Calculated properties

A substitutional Sn impurity at the In site in LaInAl (P31m, no. 157) (1-in-9 replacement) was studied in vdW-DF2 (remark: doubtful: it includes the strain energy of another functional's geometry), where its ΔE_sub equals -0.13 eV.